monoclinic Y3InSe5 (P2/m, monoclinic) by r2SCAN+rVV10 -> volume per atom 28 Å3/atom
Na2Co5O10 (P1) by r2SCAN+U+rVV10 -> volume per atom 11 Å3/atom
monoclinic K4PtO5 (C2, monoclinic) by r²SCAN -> volume per atom 17 Å3/atom
rhombohedral Ti4Au4C3 (R-3m, rhombohedral) by r²SCAN -> volume per atom 14 Å3/atom
orthorhombic InAl2P3 (Cmc21, orthorhombic) by r²SCAN -> volume per atom 22 Å3/atom
NbPd3Te (Pmmm) by r²SCAN -> volume per atom 20 Å3/atom
orthorhombic Li2Ca4SiTe3 (Pmmn, orthorhombic) by r²SCAN -> volume per atom 27 Å3/atom
monoclinic Li8TlBi2GaO12 (P2, monoclinic) by r²SCAN -> volume per atom 10 Å3/atom
tetragonal Li4ZnGa2SnO8 (P43212, tetragonal) by r2SCAN+rVV10 -> volume per atom 9 Å3/atom
tetragonal CdAu2O4 (I41/a, tetragonal) by r2SCAN+rVV10 -> volume per atom 13 Å3/atom
triclinic ordered Tl4Al2SiTe1.5Se5.5 (P1, triclinic) by r2SCAN+rVV10 -> volume per atom 30 Å3/atom
monoclinic hafnium pyroarsenate (C2, monoclinic) by r²SCAN -> volume per atom 14 Å3/atom
trigonal Mg5InSb4 (P-3m1, trigonal) by MS2 -> volume per atom 27 Å3/atom
trigonal Cs2BeSiH6 (P3m1, trigonal) by r²SCAN -> volume per atom 21 Å3/atom
monoclinic Lu6Y4Te15 (C2/m, monoclinic) by r2SCAN+D4 -> volume per atom 34 Å3/atom
rhombohedral Mg15ZrTi16O48 (R3, rhombohedral) by r²SCAN -> volume per atom 10 Å3/atom